Calculated properties

Compound, Space group, Case, Theory, Result
Bi3La7N2, "Cmmm, no. 65", "(100) face, 7.7 Å thin film", BEEF-vdW, DOS within ~0.2 eV of EF 1.062 states/eV per atom
Al2CuPd, "P4/mmm, no. 123", "neutral Cu-on-Al antisite, cell size N_atoms = 32", r2SCAN+SOC, DOS within ~0.4 eV of EF 0.213 states/eV per atom